First-principles data

| formula | space group | case | method | net spin moment of the cell [μB] | largest spin moment on one atom [μB] |
|---|---|---|---|---|---|
| Cs2ThBr5I | No. 107 | neutral iodine self-interstitial, cell size N_atoms = 36 | r2SCAN+D3(BJ)-ATM | 1 | 0.605 |